Simulation summary

HSE06 gives the neutral Pt vacancy (next to 1 P) in monoclinic Y$_{2}$Pt$_{6}$P in C2/m (vs. pure elements, 36 atoms/cell) (remark: doubtful: it includes the strain energy of another functional's geometry) a formation energy of 2.0 eV.
HSE06 predicts that the neutral Rh vacancy (next to 10 Pt and 2 Rh) in tetragonal Rh$_{3}$Pt$_{5}$ in I4/mmm (32-site supercell, μ_Rh at the Rh-rich limit) (remark: doubtful: it includes the strain energy of another functional's geometry) has a formation energy of 1.0 eV.
LDA gives a neutral Cu interstitial in SnGeSi14 in Cm (48-atom cell, from the pure elements) (remark: doubtful: it includes the strain energy of another functional's geometry) a formation energy of 1.1 eV.
r2SCAN gives the neutral Mg self-interstitial in orthorhombic MgZn$_{3}$SeTe$_{3}$ in Pmm2 (vs. pure elements, 32 atoms/cell) a formation energy of 1.1 eV.
vdW-DF-cx predicts that a neutral Sn interstitial in Mg6CoSn2 in P-62m (27-atom cell, from the pure elements) (remark: doubtful: it includes the strain energy of another functional's geometry) has a formation energy of 1.3 eV.
LDA predicts that a neutral Sc antisite on the In site (site 4 of 4) in monoclinic ScIn$_{4}$AlN$_{6}$ in C2 (vs. pure elements, 36 atoms/cell) (remark: doubtful: it includes the strain energy of another functional's geometry) has a formation energy of -3.6 eV.
PBEsol gives neutral interstitial F in orthorhombic ordered Hg$_{0.5}$Zn$_{0.5}$Se in Pmn2$_{1}$ (vs. pure elements, 32 atoms/cell) a formation energy of -1.5 eV.
WC gives a neutral Al-on-Au antisite in Au4Al in I4/m (25-atom cell, Au-rich) (remark: doubtful: it includes the strain energy of another functional's geometry) a formation energy of 0.7 eV.
SevenNet-0+D3(BJ) (machine-learned potential) predicts that neutral interstitial Li in monoclinic TeAsI in C2/m (vs. pure elements, 36 atoms/cell) has a formation energy of -1.6 eV.
HSE06 predicts that the neutral Sc vacancy (next to 3 Au, 4 Ga and 1 Zn) in rhombohedral Sc$_{4}$AuZnGa$_{2}$ in R-3m (vs. pure elements, 32 atoms/cell) (remark: doubtful: it includes the strain energy of another functional's geometry) has a formation energy of 1.9 eV.
r2SCAN-L gives the neutral Hf vacancy (site 1 of 2) in monoclinic Hf$_{6}$C$_{5}$O in C2/m (vs. pure elements, 36 atoms/cell) (remark: doubtful: it includes the strain energy of another functional's geometry) a formation energy of 6.2 eV.
optB86b-vdW predicts that a neutral Si antisite on the Ge site in hexagonal Ti$_{3}$Ni$_{3}$Ge$_{2}$Si in P-62m (vs. pure elements, 27 atoms/cell) (remark: doubtful: it includes the strain energy of another functional's geometry) has a formation energy of -0.4 eV.